{"compound": "CAN-type AlPO4 at 293 K and 3.4 bar", "system": "10% CF4 in N2", "method": "VASP (PBE-D3)", "selectivity α": 6.15}
{"compound": "hexagonal LaB2N3", "space_group": "P6_3/mcm", "method": "r²SCAN+rVV10", "mass density [g/cm³]": 4.88, "energy relative to the most stable decomposition products [meV/atom]": 41, "energy of cohesion [eV/atom]": 6.71}
{"compound": "Au2IBr", "space_group": "Cmme", "method": "hybrid DFT (HSE06)", "calculated bandgap energy [eV]": 2.2}
{"compound": "CdBrCl", "space_group": "I4/m", "method": "hybrid DFT (HSE06)", "calculated minimum direct band gap [eV]": 4.09}